[PBE0+SOC] ordered KLu2Ta0.5Nb0.5O6 [Cm]: ΔE_mix vs. C2/m KLu2NbO6 and C2/m KLu2TaO6 = 0.013 meV/atom